Computed values

r2SCAN meta-GGA run on CoIr (space group P-6m2), 3 + 3 superlattice finished: N(E) within ~0.4 eV of EF = 0.972 states/eV per atom, spin polarisation in the vicinity of the Fermi level = -21.45 %, maximum local spin moment = 1.949 μ_B
DFT (PBEsol) run on NiCuAl2 (space group P4/mmm) finished: N(E) within ~0.4 eV of EF = 0.243 states/eV per atom